Calculated properties

Calculations on the complex formed by a S atom occupying an O lattice site and a Ti atom occupying a Hf lattice site in monoclinic HfO2 (space group P21/c, No. 14) (charge +1, spin 1/2, on the O site with 3 Hf at a mean 2.08 Å, about C1 symmetry, nucleus: Hf with 6 O at 2.07 to 2.19 Å and 1 S at 2.49 Å, 2.49 Å from the atom with the most spin) with DFT-HSE06 (remark: this charge is never the stable one) yield a local spin population from Voronoi analysis of 0.000 electrons, a N_p↑ − N_p↓ in the atom's PAW sphere of -0.001 electrons and an integrated d spin density inside the atomic PAW sphere of -0.002 electrons.
With ωB97X-D3(BJ), we obtain for the product complex of the gas-phase ligand exchange Cu(hfac)(cod) + AlH3 → CuH(cod) + AlH2(hfac) (singlet; cod: 1,5-cyclooctadiene, hfac: hexafluoroacetylacetonate) an entropy minus the summed entropies of the isolated reactants, all at 1 bar and 298 K of -170.2 J/(mol K), a bond length d_Cu–Al of the additional bond between the two reacting species of 2.37 Å, a Cu–Al Mayer BO (additional inter-reactant bond) of 0.50, a bond length d_Cu–H of the additional bond between the two reacting species of 1.65 Å, a Cu–H Mayer BO (additional inter-reactant bond) of 0.38 and a q_Hirshfeld (first reactant fragment) of 0.24 e.
Calculations on a Ga atom (bonded to 4 O at 1.83 to 1.88 Å) (the 5th highest in coupling of 5 such) in amorphous phase of In-Ga-Zn-O with 2:3:1 cation stoichiometry (defect-free, melt-quenched sample 3) with LAK on r²SCAN geometries (remark: such values missed their lab check; a learned potential made the glass) yield a quadrupole interaction constant C_Q of the ⁷¹Ga nucleus of -11.3 MHz.
Calculations on an added Si atom in a-Ru80P20 (seeded in the largest open-volume sites and relaxed, site-averaged) with DFT-r2SCAN (remark: a learned potential made the glass) yield a Bader charge of Si at the saddle point of the lowest-barrier hop of 1.22 e, a Bader atomic volume of Si at the saddle point of the lowest-barrier jump of 8.7 Å^3, a magnetic moment on Si at the transition state for the lowest-energy-barrier hop of 0 μB and a first-neighbor distance of Si at the saddle of the hop with the lowest activation energy of 2.25 Å.
Calculations on the reaction Si-O + HF → Si-F + H-O of one molecule with one Si-O bond in amorphous phase of CaMgSi2O6 (at one 1.6 Å bond chosen for a low-energy saddle point, where the Si under attack has 4 O neighbours and the leaving O has 1 Si and 2 Ca, its other bonds lying at 94° and 134° to this one) with r²SCAN on r²SCAN+rVV10 geometries (remark: barely checked against measurements; a learned potential made the glass; other bonds change too; probably about 0.2 eV too low, to judge by coupled cluster on molecules; the search is unsure in glasses with a metal; includes the molecule's move from another atom, where it may react more easily; the attacked bond doesn't fully break) yield an E_TS − E(lowest state of the molecule beside the bond) of 0.59 eV.
Calculations on a surface In atom (bonded to 5 O, and to N of the adsorbate; 1.1 Å below the adsorbate-free surface's top heavy atom) beside the adsorbed product of the step O-Sn(NMe2)3* + H2O → O-Sn(NMe2)2(OH)* + HNMe2 (earlier: Sn(NMe2)4 binds at O-H and loses NMe2 as HNMe2) on hydroxylated bixbyite In2O3(111) surface with 3.4 bridging OH groups per nm² (adsorbate coverage of 0.56 per nm²) with HSE06 ΔSCF on r²SCAN+rVV10 geometries (remark: its lab check passed, but had no case like this; the product may have lower forms) yield an In 3d5/2 core-level shift with respect to the substrate line of 0.10 eV.
Calculations on a surface Cu atom (bonded to 2 H and O, and to Si of the adsorbate; 0.3 Å below the adsorbate-free surface's top heavy atom) beside reacted SiH3(NiPr2) (split into C6H16NSi (on Cu and O) and H (on Cu)) on pristine Cu2O (111) facet (adsorbate coverage of 0.81 per nm²) with r²SCAN ΔSCF on r²SCAN+rVV10 geometries (remark: its lab check passed, but had no case like this; another termination may be more stable; the surface is metastable, as it has a lower form; includes a rearrangement of the slab; its calibration, in a metal, may not carry over; other products may be lower; less sure for a transition metal in a compound) yield a Cu 2p3/2 binding energy (referenced to the vacuum level of the adsorbate-free surface, calibrated to one measured line) of 938.08 eV.
Calculations on the F adatom on the (111) surface of cubic Ir (space group Fm-3m, No. 225) (close-packed B step (triangular riser) of the non-reconstructed (332) vicinal face, 12.5 Å terrace width, F line density 1 per 8.1 Å of step) with DFT-PBEsol (remark: the same calculation in r2SCAN+rVV10 missed its lab check) yield a step-edge binding energy E_b (most favourable terrace site to most favourable step site, positive for attraction to the step) of 0.56 eV, a step energy change Δβ per unit length (F moved from terrace to step) of -68 meV/Å, a log10 of the step-to-terrace site occupancy ratio (most stable site of each, dilute Boltzmann estimate at 25 °C) of 9.4, a log10 of the step-to-terrace site occupancy ratio (most stable site of each, dilute Boltzmann estimate at 200 °C) of 5.9 and a log10 of the step-to-terrace site occupancy ratio (most stable site of each, dilute Boltzmann estimate at 400 °C) of 4.2.
With HSE06 (relaxed in HSE06), we obtain for H interstitial in amorphous In-Hf-Zn-O (In:Hf:Zn = 3:1:2) (number of atoms: 145, sample index: 4, Fermi level: CBM, reference: ½H2) (remark: a learned potential made the glass; not checked against measurements; includes a lasting rearrangement of the glass) a minimum E_form over sites (q = -1, hydroxyl next to 2 trapped electrons) of -0.06 eV.
With PBEsol on r²SCAN geometries, we obtain for one impact of a neutral 25 eV Xe atom on bare Cu(111) (incident along the normal, aimed at a point 0.1 Å from the highest Cu atom, on a line that passes 0.10 Å from Cu at the top and 1.36 Å from Cu 2.1 Å below the top, slab at 0 K, at the moment of the greatest force on the projectile) (remark: not checked against measurements; one trajectory, not a mean) a potential energy referenced to the undisturbed surface and a distant projectile of 8.92 eV.
Calculations on a C atom (in C4H12NSi; bonded to 2 H, N and C; one of 2 alike) of reacted SiH2(NEt2)2 (split into C4H12NSi (on Si) and C4H10N (on Si)) on clean Si(100)-p(2×2) surface with asymmetric dimers (adsorbate coverage of 0.42 per nm²) with r²SCAN ΔSCF on r²SCAN+rVV10 geometries (remark: its lab check passed, but had no case like this; other products may be lower) yield a C 1s binding energy (referenced to the vacuum level of the adsorbate-free surface, calibrated to one measured line) of 291.16 eV.
Calculations on the reaction Pt(CH2CHCH2)2* → Pt(CH2CHCH2)* + CH2CHCH2* on Si-terminated PtSi(011) (axes b < a < c) precovered with 3.8 CH2CHCH2 per nm² (slab cell with a surface area of 1.58 nm²) with RPBE//rev-vdW-DF2 (remark: the layer rearranges into a higher form than its reference, and a lower one may exist; any barrier to entering the layer is left out; no saddle, and the path may rise further) yield an E_max(proposed path) − E(gas-phase reactant) of -0.31 eV.
With CCSD(T)//ωB97X-D3(BJ), we obtain for the gas-phase dissociative ionization e⁻ + AlCl2(Me-amd) → AlCl(Me-amd)⁺ + Cl + 2 e⁻ (Me-amd: N,N'-dimethylacetamidinato) (remark: not checked against measurements) a 0 K thermochemical threshold energy of 10.90 eV.
Calculations on interstitial H next to interstitial O in 4H-SiC (space group P63mc) (net spin 1 μB at charge 0 and 0 μB at charge -1, in a metastable form at charge -1) with DFT-HSE06 (remark: one charge is never the lowest (negative U); one charge would lose its carrier to a band; such values missed their lab check) yield a relaxation energy in charge state 0, from the equilibrium geometry of charge state -1 of 0.70 eV, a Huang–Rhys factor in charge state 0, starting from the geometry of charge state -1 of 20, an effective vibrational quantum ħΩ at charge 0 along the generalized coordinate Q between charge states 0 and -1 of 33 meV, an effective vibrational quantum ħΩ at charge -1 along the generalized coordinate Q between charge states 0 and -1 of 39 meV and an emission FWHM at 0 K for hole capture in charge state -1 of 0.43 eV.
With r²SCAN on r²SCAN+rVV10 geometries, we obtain for the reaction Si-O + H2 → Si-H + H-O of one molecule with one Si-O bond in standard-density a-SiO2 network prepared by the bond-switch technique (single typical site: bond length 1.62 Å, Si under attack with 4 O neighbors, departing O with 2 Si neighbors and a bond angle of 127°) (remark: barely checked against measurements; the glass is a bond-switching model; probably about 0.2 eV too low, to judge by coupled cluster on molecules) a transition-state energy relative to the gas-phase molecule and pristine glass of 2.76 eV and an E_TS − E(lowest state of the molecule beside the bond) of 2.68 eV.
Calculations on an Al atom (bonded to 4 N at 1.87 to 1.93 Å; 2.0 Å from the defect's centre; 3.1 Å into the Al0.25Ga0.75N from the interface at the N face (000-1) of Al0.25Ga0.75N) at interstitial H (charge +1; 5.1 Å into the Al0.25Ga0.75N from the interface at the N face (000-1) of Al0.25Ga0.75N) in a stack of Si3N4/Al0.25Ga0.75N (polar faces) with HSE06 ΔSCF (remark: atoms' shifts narrowly missed their lab check; one small model of the interface; the frozen core made Al's shifts 12% off in test molecules) yield an Al 2p binding energy shift with respect to the same atom without the defect of 0.44 eV.
With harmonic transition-state theory on rev-vdW-DF2, we obtain for the reaction CH3C(O)2CHC(CH3)O* → CH3C(CH)O* + CH3C(O)O* on Pt(111) (remark: this method missed its lab check on barriers) a log10(k_f/s⁻¹) at 200 °C of 11.7, a log10(k_f/s⁻¹) at 300 °C of 12.0, a log10(k_f/s⁻¹) at 400 °C of 12.1 and a log10 of the reverse reaction rate per site in s⁻¹ at unit coverages and 300 °C of -2.9.
With r²SCAN+rVV10, we obtain for a single Nb adatom on bare TaC(100) (remark: this method missed its lab check on barriers) a minimum activation energy for surface diffusion by hopping of 0.291 eV.
With a mean-field microkinetic model on optB88-vdW//rev-vdW-DF2 (worse than guessing on published processes), we obtain for thermal ALD of tungsten on W(110) with W(CO)6 as the precursor, followed by O2 and then H2 (doses: 10 Pa for 2 s then 100 Pa for 10 s then 100 Pa for 10 s, with 5 s purges) (remark: this model missed its lab check; the model has no sink for the precursor's carbon, so any that stays limits growth; saturation is unsure, as dense layers rebuild the surface) a bottom of the ALD process temperature window, scan of 50–400 °C of 300 °C.
Calculations on an O atom (bonded to 2 Ga and 1 Zn; 3.71 Å from the defect) at an O vacancy (charge 0; the missing O was bonded to 2 Ga and 1 Zn; nearest metals Ga at 1.5 Å, Ga at 1.6 Å, Zn at 3.3 Å, Ga at 3.3 Å and Ga at 3.5 Å) in amorphous Ga-Zn-O with Ga:Zn = 2:1 with HSE06 on r²SCAN geometries (remark: such values missed their lab check; a learned potential made the glass) yield a ¹⁷O quadrupolar coupling constant C_Q of 5.62 MHz.
Calculations on a Ni atom occupying a Mg lattice site in cubic Mg3CdTe4 (space group P-43m, No. 215) (alloy with ordered site occupancies) with DD-RSH-CAM (remark: this method missed its lab check on levels) yield a 0–0 transition energy for hole capture starting from charge state -1 of 3.19 eV, a relaxation energy E_rel (hole capture, initial charge -1) of 0.21 eV, a mean phonon energy ħω for hole capture at q = -1 of 24 meV, a lower bound on the Huang–Rhys factor S for hole capture in charge state -1 of 8.6, a classical barrier for nonradiative hole capture in charge state -1 of 10.69 eV and an emission maximum assuming radiative hole capture by a center of charge -1 of 2.98 eV.
Calculations on an anatase cell of 16 TiO2 units in which bismuth replaces 1 of the titanium atoms and fluorine replaces 1 of the oxygen atoms (lowest-energy configuration found, zero stress, space group P1) with r²SCAN+rVV10 (remark: not checked against measurements) yield a smallest lattice constant of 3.781 Å, an intermediate unit-cell dimension of 3.802 Å, a lattice constant along the longest crystallographic axis of 9.850 Å, a cell volume divided by the number of formula units of 35.41 Å^3 and a largest deviation of an atom from its ideal position of 0.75 Å.
Calculations on CH3C(O)CC(CH3)O(ads) on O-precovered Mo(110) with an O areal density of 11.4 × 10^14 cm⁻² (slab cell with a surface area of 1.75 nm²) with r²SCAN+rVV10//rev-vdW-DF2 (remark: the same calculation in rev-vdW-DF2 missed its lab check on clean surfaces; the layer has a lower arrangement that the search missed; the clean surface's cell may differ in width) yield a change in adsorption energy relative to the clean surface (positive = weaker binding) of 1.29 eV.
With HSE06 on r²SCAN+rVV10 geometries, we obtain for In-doped wurtzite GaN with In on 16.7% of cation sites (film orientation (0001), biaxial strain +2%, one Ga40In8N48 SQS, switching path: uniform, via layered hexagonal) a calculated energy gap (at the transition state) of 2.51 eV.
With DD-r²SCAN, we obtain for a Hf atom occupying a Ga lattice site in zinc blende GaP (spin-polarized, total moment 0 μB at charge state +1 and 1 μB at charge state 0) (remark: such values missed their lab check) an emission linewidth at 0 K for electron capture by the +1 charge state of 0.12 eV and an emission FWHM at 0 K for hole capture in charge state 0 of 0.12 eV.
Calculations on a Si dangling bond (three C back-bonds) near the nitrided SiO2/4H-SiC(0001) and (000-1) interfaces (0.7 Å into the 4H-SiC from interface 1, the Si face, (0001), of 4H-SiC against nitrided SiO2, total charge 0, reaction: Si-F + H2O → Si-OH + HF) with DFT-HSE06 (remark: one path at one site in one model; an end point may not be fully relaxed; the path dips below its start; not checked against measurements) yield an E_rel of the initial state (ref. charge-neutral passivated site alone and free H2O) of 0.58 eV.
With DFT-r2SCAN, we obtain for an O atom (bonded to 4 Zn; 3.66 Å from the defect) at an O vacancy (charge 0; the missing O was bonded to 4 Zn; nearest metals Zn at 1.4 Å, Zn at 1.6 Å, Zn at 1.7 Å, Zn at 2.3 Å and Zn at 3.1 Å) in amorphous In-Zn-O with In:Zn = 1:2 (remark: not checked against measurements; a learned potential made the glass; with the core hole its sign may differ) an initial-state ΔBE(O 1s) vs. the O mean in the defect-free film of 0.09 eV and an initial-state ΔBE(O 1s) vs. the same atom without the defect of -0.03 eV.
Calculations on K migration by the vacancy mechanism in OsAl (space group Pm-3m) (on Al's site, paired with a vacancy of Al, rich limits set by the pure elements or spontaneous vacancies, ignoring other compounds) with PBEsol on r²SCAN geometries (remark: the same calculation in r2SCAN missed its lab check; diffusion in real samples may be far faster) yield an activation energy of diffusion with equilibrium vacancies, Os-rich of 4.58 eV and an activation energy of diffusion with equilibrium vacancies, Al-rich of 5.28 eV.
With rev-vdW-DF2, we obtain for CHCHCHC* on CsCl-structured RuSi(110), Ru/Si-terminated, precovered with 14.4 Si nm⁻² (slab cell with a surface area of 0.97 nm²) (remark: the surface itself rearranges) a net adsorbate charge (Bader partitioning of the electron density) of -2.11 e, a Δφ on adsorption of -0.21 eV and an ω_max of the adsorbate (harmonic) of 3112 1/cm.
Calculations on the reaction N-AlMe2* + NH2 → N-AlMe(NH2)* + Me (ligand's substitution by a radical; following N-H* + AlMe3 → N-AlMe2* + CH4; the grafted Al is bonded to one N and one NH2 of the surface) on AlN(10-10) with Al-NH2 and N-H surface groups, one on each top Al and N atom (in-plane supercell area 0.93 nm²) with RPBE//r²SCAN+rVV10 (remark: not checked against measurements) yield a surface reaction barrier from the adsorbed reactant, E_act of 0.94 eV, an E_TS relative to separated reactants of 0.95 eV and a reverse barrier height with respect to the products in their adsorbed state of 2.03 eV.
With binary-encounter-Bethe (BEB) theory on G0W0 levels//ωB97X-D3(BJ), we obtain for gaseous TeO2Cl (name: chlorodioxotellurium) (remark: this method missed its lab check) a peak total electron-impact ionisation cross-section of 10.5 Å².
Calculations on the aqueous oxidation of the Si-P bond of SiH2(OH)-PH2 (a cluster model of phosphorus-doped silicon) by H2SO5 (stepwise oxidation mechanism, with 3 additional explicit waters, etchant as a preformed complex at 1 M) with LC-ωPBE-D3(BJ)/SMD//B3LYP-D4 (remark: this method missed its lab check) yield a product-complex free energy at 25 °C, referenced to the free reactants of -424.5 kJ mol⁻¹.